Computed values

H interstitial migration in niobium subnitride (P-31m) (no tunneling, in the slowest direction, along [001]) was studied in PBEsol + harmonic transition-state theory on rescaled r2SCAN geometries and vibrations (remark: not checked against measurements; reaching this path from the most stable site may cost more), where its log10 of the diffusion coefficient in m²/s at 100 °C equals -20.7, its log10 of the diffusion coefficient in m²/s at 400 °C equals -14.1, its log10 of the diffusion coefficient in m²/s at 800 °C equals -11.1, its Arrhenius activation energy Ea of diffusion at 400 °C equals 1.09 eV and its log10 D0 (D0 in m²/s, T = 400 °C) equals -5.9.

C migration by the interstitial mechanism in TiAl (P4/mmm) (in the fastest direction, within the (001) plane) was studied in r2SCAN+rVV10 + harmonic transition-state theory on rescaled r2SCAN geometries and vibrations (remark: not checked against measurements; run without spin, though r2SCAN would give the crystal moments; reaching this path from the most stable site may cost more), where its log10 of the diffusion coefficient in m²/s at 100 °C equals -40.2, its log10 of the diffusion coefficient in m²/s at 400 °C equals -24.9, its log10 of the diffusion coefficient in m²/s at 800 °C equals -17.7, its Arrhenius activation energy Ea of diffusion at 400 °C equals 2.56 eV and its log10 D0 (D0 in m²/s, T = 400 °C) equals -5.8.

Within PBEsol + harmonic transition-state theory on rescaled r2SCAN geometries and vibrations, H interstitial migration in tantalum mononitride (P-6m2) (no tunneling, in the slowest direction, within the (001) plane) (remark: not checked against measurements) is found to have a log10 of the diffusion coefficient in m²/s at 100 °C of -39.0, a log10 of the diffusion coefficient in m²/s at 400 °C of -24.1, a log10 of the diffusion coefficient in m²/s at 800 °C of -17.2, an Arrhenius activation energy Ea of diffusion at 400 °C of 2.47 eV and a log10 D0 (D0 in m²/s, T = 400 °C) of -5.6.

P interstitial migration in iridium (Fm-3m) was studied in r2SCAN + harmonic transition-state theory (remark: not checked against measurements; the small cell strains the interstitial, raising its energy; the small cell strains the saddle, raising its energy; most of the impurity would be trapped at vacancies, so a measured diffusivity would be lower), where its log10 of the diffusion coefficient in m²/s at 100 °C equals -36.9, its log10 of the diffusion coefficient in m²/s at 400 °C equals -23.2, its log10 of the diffusion coefficient in m²/s at 800 °C equals -16.8, its Arrhenius activation energy Ea of diffusion at 400 °C equals 2.28 eV and its log10 D0 (D0 in m²/s, T = 400 °C) equals -6.1.

H interstitial migration in titanium (P63/mmc) (no tunneling, in the slowest direction, nearly isotropic) was studied in r2SCAN+rVV10 + harmonic transition-state theory on rescaled r2SCAN geometries and vibrations (remark: the same calculation in r2SCAN missed its lab check on activation energies), where its log10 of the diffusion coefficient in m²/s at 100 °C equals -14.2, its log10 of the diffusion coefficient in m²/s at 400 °C equals -10.6, its log10 of the diffusion coefficient in m²/s at 800 °C equals -8.9, its Arrhenius activation energy Ea of diffusion at 400 °C equals 0.60 eV and its log10 D0 (D0 in m²/s, T = 400 °C) equals -6.1.

P interstitial migration in nickel monosilicide (Pnma) (at rest P takes a site of Ni and pushes that atom out, in the slowest direction, along [001]) was studied in PBEsol + harmonic transition-state theory on rescaled r2SCAN geometries and vibrations (remark: not checked against measurements; one saddle of the network is mostly a move of host atoms, with an assumed prefactor; most of the impurity would be trapped at vacancies, so a measured diffusivity would be lower; reaching this path from the most stable site may cost more), where its log10 of the diffusion coefficient in m²/s at 100 °C equals -30.1, its log10 of the diffusion coefficient in m²/s at 400 °C equals -19.5, its log10 of the diffusion coefficient in m²/s at 800 °C equals -14.6, its Arrhenius activation energy Ea of diffusion at 400 °C equals 1.76 eV and its log10 D0 (D0 in m²/s, T = 400 °C) equals -6.3.

Within PBEsol + harmonic transition-state theory on rescaled r2SCAN geometries and vibrations, O migration by the interstitial mechanism in TiSi (Pnma) (in the fastest direction, along [010]) (remark: not checked against measurements; most of the impurity would be trapped at vacancies, so a measured diffusivity would be lower) is found to have a log10 of the diffusion coefficient in m²/s at 100 °C of -17.2, a log10 of the diffusion coefficient in m²/s at 400 °C of -12.5, a log10 of the diffusion coefficient in m²/s at 800 °C of -10.4, an Arrhenius activation energy Ea of diffusion at 400 °C of 0.77 eV and a log10 D0 (D0 in m²/s, T = 400 °C) of -6.7.

F migration by the interstitial mechanism in Ta2N (P-31m) (in the fastest direction, within the (001) plane) was studied in r2SCAN+rVV10 + harmonic transition-state theory on rescaled r2SCAN geometries and vibrations (remark: not checked against measurements; most of the impurity would be trapped at vacancies, so a measured diffusivity would be lower; reaching this path from the most stable site may cost more), where its log10 of the diffusion coefficient in m²/s at 100 °C equals -19.2, its log10 of the diffusion coefficient in m²/s at 400 °C equals -13.5, its log10 of the diffusion coefficient in m²/s at 800 °C equals -10.9, its Arrhenius activation energy Ea of diffusion at 400 °C equals 0.95 eV and its log10 D0 (D0 in m²/s, T = 400 °C) equals -6.4.

I interstitial migration in copper dialuminide (I4/mcm) (on the way I takes a site of Al and pushes that atom out, in the fastest direction, along [001]) was studied in r2SCAN+rVV10 + harmonic transition-state theory on rescaled r2SCAN geometries and vibrations (remark: not checked against measurements; the small cell strains the interstitial, raising its energy; the small cell strains the saddle, raising its energy; the whole cell distorts at a saddle, so it may depend much on the cell's size; one saddle of the network is mostly a move of host atoms, with an assumed prefactor; most of the impurity would be trapped at vacancies, so a measured diffusivity would be lower), where its log10 of the diffusion coefficient in m²/s at 100 °C equals -16.3, its log10 of the diffusion coefficient in m²/s at 400 °C equals -12.3, its log10 of the diffusion coefficient in m²/s at 800 °C equals -10.4, its Arrhenius activation energy Ea of diffusion at 400 °C equals 0.66 eV and its log10 D0 (D0 in m²/s, T = 400 °C) equals -7.3.

Within PBEsol + harmonic transition-state theory on rescaled RPBE geometries and vibrations, B interstitial migration in cobalt metal (P63/mmc) (ferromagnetic, in the fastest direction, within the (001) plane) (remark: the same calculation in RPBE missed its lab check on diffusivities) is found to have a log10 of the diffusion coefficient in m²/s at 100 °C of -19.1, a log10 of the diffusion coefficient in m²/s at 400 °C of -13.1, a log10 of the diffusion coefficient in m²/s at 800 °C of -10.4, an Arrhenius activation energy Ea of diffusion at 400 °C of 0.99 eV and a log10 D0 (D0 in m²/s, T = 400 °C) of -5.7.

Within r2SCAN + harmonic transition-state theory, H interstitial migration in molybdenum monocarbide (P-6m2) (no tunneling, in the slowest direction, within the (001) plane) (remark: not checked against measurements; the barrier along one axis is at rougher settings; one hop wasn't confirmed by a DFT saddle, so a barrier may be higher) is found to have a log10 of the diffusion coefficient in m²/s at 100 °C of -22.1, a log10 of the diffusion coefficient in m²/s at 400 °C of -14.9, a log10 of the diffusion coefficient in m²/s at 800 °C of -11.5, an Arrhenius activation energy Ea of diffusion at 400 °C of 1.20 eV and a log10 D0 (D0 in m²/s, T = 400 °C) of -5.8.

an extra F atom in amorphous Ti35Si22N43 (mean over cells, no tunneling) was studied in PBEsol + harmonic transition-state theory on rescaled r2SCAN geometries and vibrations (remark: not checked against measurements; the glass itself settled at a site, which makes this unsure; for H in metallic glasses such barriers are mostly above the measured ones; a learned potential made the glass; may be off by several orders of magnitude), where its log₁₀ D (D in m²/s) at 25 °C equals -48.0, its log₁₀ D (D in m²/s) at 100 °C equals -39.7 and its log₁₀ D (D in m²/s) at 400 °C equals -25.0.

Cl interstitial migration in palladium (Fm-3m) was studied in PBEsol + harmonic transition-state theory on rescaled r2SCAN geometries and vibrations (remark: not checked against measurements; run without spin, though r2SCAN would give the crystal moments; most of the impurity would be trapped at vacancies, so a measured diffusivity would be lower), where its log10 of the diffusion coefficient in m²/s at 100 °C equals -13.8, its log10 of the diffusion coefficient in m²/s at 400 °C equals -10.5, its log10 of the diffusion coefficient in m²/s at 800 °C equals -8.9, its Arrhenius activation energy Ea of diffusion at 400 °C equals 0.56 eV and its log10 D0 (D0 in m²/s, T = 400 °C) equals -6.3.

O migration by the interstitial mechanism in RhAl (Pm-3m) was studied in PBEsol + harmonic transition-state theory on rescaled r2SCAN geometries and vibrations (remark: not checked against measurements; most of the impurity would be trapped at vacancies, so a measured diffusivity would be lower), where its log10 of the diffusion coefficient in m²/s at 100 °C equals -8.7, its log10 of the diffusion coefficient in m²/s at 400 °C equals -7.8, its log10 of the diffusion coefficient in m²/s at 800 °C equals -7.3, its Arrhenius activation energy Ea of diffusion at 400 °C equals 0.16 eV and its log10 D0 (D0 in m²/s, T = 400 °C) equals -6.6.

Within RPBE + harmonic transition-state theory on rescaled r2SCAN geometries and vibrations, H interstitial migration in iridium dioxide (P42/mnm) (no tunneling, in the slowest direction, within the (001) plane) (remark: not checked against measurements) is found to have a log10 of the diffusion coefficient in m²/s at 100 °C of -27.8, a log10 of the diffusion coefficient in m²/s at 400 °C of -18.1, a log10 of the diffusion coefficient in m²/s at 800 °C of -13.5, an Arrhenius activation energy Ea of diffusion at 400 °C of 1.62 eV and a log10 D0 (D0 in m²/s, T = 400 °C) of -6.0.

F interstitial migration in tantalum disilicide (P6222) (in the fastest direction, nearly isotropic) was studied in PBEsol + harmonic transition-state theory on rescaled r2SCAN geometries and vibrations (remark: not checked against measurements; most of the impurity would be trapped at vacancies, so a measured diffusivity would be lower), where its log10 of the diffusion coefficient in m²/s at 100 °C equals -13.2, its log10 of the diffusion coefficient in m²/s at 400 °C equals -10.4, its log10 of the diffusion coefficient in m²/s at 800 °C equals -9.0, its Arrhenius activation energy Ea of diffusion at 400 °C equals 0.48 eV and its log10 D0 (D0 in m²/s, T = 400 °C) equals -6.8.

Within RPBE + harmonic transition-state theory on rescaled r2SCAN geometries and vibrations, H interstitial migration in trinickel aluminide (Pm-3m) (no tunneling) (remark: not checked against measurements; run without spin, though r2SCAN would give the crystal moments) is found to have a log10 of the diffusion coefficient in m²/s at 100 °C of -20.2, a log10 of the diffusion coefficient in m²/s at 400 °C of -13.5, a log10 of the diffusion coefficient in m²/s at 800 °C of -10.5, an Arrhenius activation energy Ea of diffusion at 400 °C of 1.11 eV and a log10 D0 (D0 in m²/s, T = 400 °C) of -5.2.

Within PBEsol + harmonic transition-state theory on rescaled r2SCAN geometries and vibrations, O interstitial migration in Ti2AlC (titanium aluminum carbide) (P63/mmc) (in the fastest direction, within the (001) plane) (remark: not checked against measurements; one saddle of the network is mostly a move of host atoms, with an assumed prefactor; reaching this path from the most stable site may cost more) is found to have a log10 of the diffusion coefficient in m²/s at 100 °C of -23.2, a log10 of the diffusion coefficient in m²/s at 400 °C of -15.5, a log10 of the diffusion coefficient in m²/s at 800 °C of -11.9, an Arrhenius activation energy Ea of diffusion at 400 °C of 1.28 eV and a log10 D0 (D0 in m²/s, T = 400 °C) of -5.9.

H interstitial migration in TiAlN2 (titanium aluminum nitride) (I41/amd) (no tunneling, in the fastest direction, within the (001) plane) was studied in r2SCAN + harmonic transition-state theory (remark: not checked against measurements; most of the impurity would be trapped at vacancies, so a measured diffusivity would be lower), where its log10 of the diffusion coefficient in m²/s at 100 °C equals -10.5, its log10 of the diffusion coefficient in m²/s at 400 °C equals -8.7, its log10 of the diffusion coefficient in m²/s at 800 °C equals -7.9, its Arrhenius activation energy Ea of diffusion at 400 °C equals 0.29 eV and its log10 D0 (D0 in m²/s, T = 400 °C) equals -6.6.

N interstitial migration in hafnium metal (P63/mmc) (in the fastest direction, nearly isotropic) was studied in r2SCAN+rVV10 + harmonic transition-state theory on rescaled r2SCAN geometries and vibrations (remark: the same calculation in r2SCAN missed its lab check on diffusivities), where its log10 of the diffusion coefficient in m²/s at 100 °C equals -44.7, its log10 of the diffusion coefficient in m²/s at 400 °C equals -27.5, its log10 of the diffusion coefficient in m²/s at 800 °C equals -19.5, its Arrhenius activation energy Ea of diffusion at 400 °C equals 2.86 eV and its log10 D0 (D0 in m²/s, T = 400 °C) equals -6.0.

Within r2SCAN+rVV10 + harmonic transition-state theory on rescaled r2SCAN geometries and vibrations, O interstitial migration in tantalum monocarbide (Fm-3m) (remark: not checked against measurements; most of the impurity would be trapped at vacancies, so a measured diffusivity would be lower) is found to have a log10 of the diffusion coefficient in m²/s at 100 °C of -19.2, a log10 of the diffusion coefficient in m²/s at 400 °C of -13.6, a log10 of the diffusion coefficient in m²/s at 800 °C of -11.0, an Arrhenius activation energy Ea of diffusion at 400 °C of 0.93 eV and a log10 D0 (D0 in m²/s, T = 400 °C) of -6.7.

H interstitial migration in tungsten monocarbide (P-6m2) (no tunneling, in the fastest direction, along [001]) was studied in PBEsol + harmonic transition-state theory on rescaled r2SCAN geometries and vibrations (remark: not checked against measurements), where its log10 of the diffusion coefficient in m²/s at 100 °C equals -10.9, its log10 of the diffusion coefficient in m²/s at 400 °C equals -8.4, its log10 of the diffusion coefficient in m²/s at 800 °C equals -7.2, its Arrhenius activation energy Ea of diffusion at 400 °C equals 0.42 eV and its log10 D0 (D0 in m²/s, T = 400 °C) equals -5.3.

Within r2SCAN+rVV10 + harmonic transition-state theory on rescaled r2SCAN geometries and vibrations, O migration by the interstitial mechanism in RuSi (Pm-3m) (remark: not checked against measurements; most of the impurity would be trapped at vacancies, so a measured diffusivity would be lower; reaching this path from the most stable site may cost more) is found to have a log10 of the diffusion coefficient in m²/s at 100 °C of -14.6, a log10 of the diffusion coefficient in m²/s at 400 °C of -11.3, a log10 of the diffusion coefficient in m²/s at 800 °C of -9.7, an Arrhenius activation energy Ea of diffusion at 400 °C of 0.55 eV and a log10 D0 (D0 in m²/s, T = 400 °C) of -7.2.

P migration by the interstitial mechanism in Ru (P63/mmc) (in the slowest direction, within the (001) plane) was studied in r2SCAN+rVV10 + harmonic transition-state theory on rescaled r2SCAN geometries and vibrations (remark: not checked against measurements; the small cell strains the interstitial, raising its energy; the small cell strains the saddle, raising its energy; most of the impurity would be trapped at vacancies, so a measured diffusivity would be lower), where its log10 of the diffusion coefficient in m²/s at 100 °C equals -20.2, its log10 of the diffusion coefficient in m²/s at 400 °C equals -13.9, its log10 of the diffusion coefficient in m²/s at 800 °C equals -11.0, its Arrhenius activation energy Ea of diffusion at 400 °C equals 1.04 eV and its log10 D0 (D0 in m²/s, T = 400 °C) equals -6.1.

Within r2SCAN + harmonic transition-state theory, C interstitial migration in Os-Al compound OsAl (Pm-3m) (remark: not checked against measurements) is found to have a log10 of the diffusion coefficient in m²/s at 100 °C of -30.6, a log10 of the diffusion coefficient in m²/s at 400 °C of -19.8, a log10 of the diffusion coefficient in m²/s at 800 °C of -14.8, an Arrhenius activation energy Ea of diffusion at 400 °C of 1.80 eV and a log10 D0 (D0 in m²/s, T = 400 °C) of -6.4.

F migration by the interstitial mechanism in TiSi2 (Fddd) (with a the shortest axis and c the longest, in the fastest direction, along [100]) was studied in r2SCAN + harmonic transition-state theory (remark: not checked against measurements; most of the impurity would be trapped at vacancies, so a measured diffusivity would be lower), where its log10 of the diffusion coefficient in m²/s at 100 °C equals -11.4, its log10 of the diffusion coefficient in m²/s at 400 °C equals -9.5, its log10 of the diffusion coefficient in m²/s at 800 °C equals -8.6, its Arrhenius activation energy Ea of diffusion at 400 °C equals 0.32 eV and its log10 D0 (D0 in m²/s, T = 400 °C) equals -7.1.

Within RPBE + harmonic transition-state theory on rescaled r2SCAN geometries and vibrations, H interstitial migration in tantalum metal (Im-3m) (no tunneling) (remark: the same calculation in r2SCAN missed its lab check on activation energies) is found to have a log10 of the diffusion coefficient in m²/s at 100 °C of -9.0, a log10 of the diffusion coefficient in m²/s at 400 °C of -8.0, a log10 of the diffusion coefficient in m²/s at 800 °C of -7.5, an Arrhenius activation energy Ea of diffusion at 400 °C of 0.18 eV and a log10 D0 (D0 in m²/s, T = 400 °C) of -6.7.

N interstitial migration in scandium trialuminide (Pm-3m) was studied in r2SCAN+rVV10 + harmonic transition-state theory on rescaled r2SCAN geometries and vibrations (remark: not checked against measurements), where its log10 of the diffusion coefficient in m²/s at 100 °C equals -21.3, its log10 of the diffusion coefficient in m²/s at 400 °C equals -14.7, its log10 of the diffusion coefficient in m²/s at 800 °C equals -11.6, its Arrhenius activation energy Ea of diffusion at 400 °C equals 1.10 eV and its log10 D0 (D0 in m²/s, T = 400 °C) equals -6.4.

B interstitial migration in titanium trialuminide (I4/mmm) (in the slowest direction, along [001]) was studied in r2SCAN + harmonic transition-state theory (remark: not checked against measurements), where its log10 of the diffusion coefficient in m²/s at 100 °C equals -32.3, its log10 of the diffusion coefficient in m²/s at 400 °C equals -20.2, its log10 of the diffusion coefficient in m²/s at 800 °C equals -14.6, its Arrhenius activation energy Ea of diffusion at 400 °C equals 2.01 eV and its log10 D0 (D0 in m²/s, T = 400 °C) equals -5.1.

S interstitial migration in ruthenium monoaluminide (Pm-3m) was studied in PBEsol + harmonic transition-state theory on rescaled r2SCAN geometries and vibrations (remark: not checked against measurements; most of the impurity would be trapped at vacancies, so a measured diffusivity would be lower), where its log10 of the diffusion coefficient in m²/s at 100 °C equals -21.5, its log10 of the diffusion coefficient in m²/s at 400 °C equals -14.5, its log10 of the diffusion coefficient in m²/s at 800 °C equals -11.3, its Arrhenius activation energy Ea of diffusion at 400 °C equals 1.16 eV and its log10 D0 (D0 in m²/s, T = 400 °C) equals -5.8.

S interstitial migration in metallic rhodium (Fm-3m) was studied in r2SCAN+rVV10 + harmonic transition-state theory on rescaled r2SCAN geometries and vibrations (remark: not checked against measurements; the small cell strains the saddle, raising its energy; most of the impurity would be trapped at vacancies, so a measured diffusivity would be lower), where its log10 of the diffusion coefficient in m²/s at 100 °C equals -31.6, its log10 of the diffusion coefficient in m²/s at 400 °C equals -20.2, its log10 of the diffusion coefficient in m²/s at 800 °C equals -15.0, its Arrhenius activation energy Ea of diffusion at 400 °C equals 1.88 eV and its log10 D0 (D0 in m²/s, T = 400 °C) equals -6.2.

Within RPBE + harmonic transition-state theory on rescaled r2SCAN geometries and vibrations, O migration by the interstitial mechanism in Cu (Fm-3m) (remark: the same calculation in r2SCAN missed its lab check on diffusivities) is found to have a log10 of the diffusion coefficient in m²/s at 100 °C of -12.5, a log10 of the diffusion coefficient in m²/s at 400 °C of -9.8, a log10 of the diffusion coefficient in m²/s at 800 °C of -8.5, an Arrhenius activation energy Ea of diffusion at 400 °C of 0.46 eV and a log10 D0 (D0 in m²/s, T = 400 °C) of -6.3.